Computed values

Q: What does r2SCAN give for Lu2BaO4 (Pnma)?
A: The hole Fröhlich coupling constant is 4.49 and the hole polaron binding energy is 306 meV.